Computed values

Crystal; Symmetry; System; Method; Result
BaAgSn; P4/nmm; (100) surface, 9.7 Å film; r²SCAN; "nearest-neighbor distance averaged over all atoms 3.007 Å; distance between the top and bottom atomic planes of the slab 7.621 Å; shortest interatomic distance d_min 2.731 Å"
Al4SSeSi2; #82; -; r²SCAN; bulk modulus 69 GPa